Computed values

formula, symmetry, case, functional, remark, result
C12H12Cl4AgN2, P-1, on the lattice of C12H12Cl4CuN2, HSE06+D3(BJ), "doubtful: a missing or small moment may come from starting with too little spin, or none", theoretical bandgap 0.00 eV
orthorhombic As3 Ga4 In4 P5, Pmm2, -, WC, doubtful: it includes the strain energy of another functional's geometry, ΔH_f -0.26 eV atom⁻¹